Simulation summary

a-InGaZnO₄, Zn atom (neighbours O at 1.87, 1.91, 1.98 and 2.04 Å; nearest metal Zn at 2.83 Å), melt-quench model no. 7, without defects | DFT-r2SCAN (remark: not checked against measurements; a learned potential made the glass) | initial-state Zn 1s binding-energy shift (relative to its element's mean in the defect-free film) -0.20 eV